Simulation summary

r2SCAN meta-GGA gives wurtzite CdS (P = 1.5 GPa) a relative change in volume ΔV/V0 of -2.293 %.
r2SCAN meta-GGA predicts that MgHgS2 in R3m (at 4 GPa) has a relative change in volume ΔV/V0 of -5.771 %.
HSE06 hybrid DFT gives VNbO5 in P4/nmm (P = 6 GPa) a relative change in volume ΔV/V0 of -6.009 %.
HSE06 hybrid DFT gives HgZn4Te5 in I-4m2 (at 6 GPa) a relative change in volume ΔV/V0 of -9.780 %.
GGA-PBEsol gives chalcopyrite AlCuTe2 (P = 0.5 GPa) a relative change in volume ΔV/V0 of -0.840 %.
HSE06+D3 gives OF2 in I4_1/amd (P = 0.5 GPa) a relative change in volume ΔV/V0 of -7.303 %.
r2SCAN meta-GGA gives Ga3P2Sb in I-4m2 (at 3 GPa) a relative change in volume ΔV/V0 of -3.667 %.
HSE06 hybrid DFT gives Zn3Hg2MgS6 in P3m1 (P = 0.5 GPa) a relative change in volume ΔV/V0 of -0.754 %.
r2SCAN meta-GGA gives RuNb2 in P-3m1 (P = 6 GPa) a relative change in volume ΔV/V0 of -2.467 %.
r2SCAN meta-GGA predicts that AgScO2 in P6_3/mmc (P = 8 GPa) has a relative change in volume ΔV/V0 of -5.283 %.
r2SCAN meta-GGA predicts that Ga7As4Sb3 in R3m (P = 4 GPa) has a relative change in volume ΔV/V0 of -5.564 %.
r2SCAN meta-GGA predicts that GaIn4As3Sb2 in R3m (P = 3 GPa) has a relative change in volume ΔV/V0 of -5.038 %.
r2SCAN meta-GGA gives B2AsN in P-4m2 (P = 8 GPa) a relative change in volume ΔV/V0 of -3.578 %.
r2SCAN meta-GGA predicts that Be4SeTe3 in P-4m2 (at 2 GPa) has a relative change in volume ΔV/V0 of -2.914 %.
HSE06+D3 gives SiBr3 in R-3 (at 4 GPa) a relative change in volume ΔV/V0 of -25.45 %.
HSE06 hybrid DFT gives ZnCu2Br4 in P-42m (P = 1.5 GPa) a relative change in volume ΔV/V0 of -5.495 %.